DFT results

When MnGa [P2$_1$3, cubic] (at 10 GPa) is calculated with SOGGA, the calculated band gap E$_g$ is 0.00 eV.